Formula  Theory  Remark  Valence offset (film less substrate) [eV]  Conduction offset (film less substrate) [eV]
P-3m1 SnS2(0001) on R-3m RbPrSe2(10-14)  r2SCAN+rVV10 with HSE06 band edges  4f levels left out  -1.77  -2.00
KI (100) on top of ScAlN2 (010) [wurtzite (10-10)]  r2SCAN+rVV10 with HSE06 band edges  -  -1.78  -1.28